- amorphous Na2Si2O5, reaction Na-O + H2O → Na-OH + H-O of one molecule with one Na-O bond, at one 2.33 Å bond picked as typical, with the attacked Na bonded to 5 O, and the leaving O to 1 Si and 3 Na at angles of 94°, 101° and 113° to the bond, before the molecule comes: r2SCAN+rVV10 (remark: a learned potential made the glass) q_Bader(attacked Na) 0.88 e, net Bader charge on the departing O -1.60 e
- antipolar orthorhombic (Pbca) Hf0.5Zr0.5O2 with Sc on 6.25% of the cation sites and compensating vacancies on 1.56% of the O sites, clamped to the polar phase's (111) plane at -3% biaxial strain, in its own lowest orientation, one quasi-random Hf15Zr15Sc2O63 cell: LDA (remark: not checked against measurements) energy relative to the polar orthorhombic Pca2_1 film -18.1 meV per formula unit
- c-[CH2CH2CHCHCH] adsorbed on CoSi2(111) with Si termination: optB88-vdW//rev-vdW-DF2 (remark: the same calculation in rev-vdW-DF2 missed its lab check) formation energy relative to CH4(g) and H2(g) 4.54 eV
- conversion of adsorbed CHC(O)O and adsorbed oxygen into adsorbed CC(O)O and adsorbed OH on Ir(211): rev-vdW-DF2 (remark: this method missed its lab check) activation energy E_a (reference: reactants adsorbed separately) 1.69 eV